Calculated properties

Formula	Symmetry	Theory	Result
rhombohedral Ta4Nb3Ni6	R-3m	r2SCAN meta-GGA	calculated electronic band gap Eg with SOC included 0.00 eV
Li2PdF4	P21/c	r²SCAN + SOC	spin splitting ΔEVB 0.00 meV; linear-in-k valence-band spin-splitting parameter 0.00 eV Å; conduction-band spin splitting 0.00 meV; k-linear conduction-band spin-splitting coefficient 0.00 eV Å